Simulation summary

GGA-PBEsol gives vanadium palladium silicide (VPdSi) (#62) a net spin moment of 0.17 Bohr magnetons per atom.
r²SCAN predicts that intermetallic SrAg₂ (#191) has a θ_D from elastic constants of 183.3 K.
LDA predicts that intermetallic FeAgCu₂ (#119) has an average volume per atom of 12.3 Å³ per atom.
r²SCAN gives CaLaPt₂Ni₆B₂ (#191) (+2% (0001) biaxial strain) a lattice strain perpendicular to the (0001) planes of -1.270 %.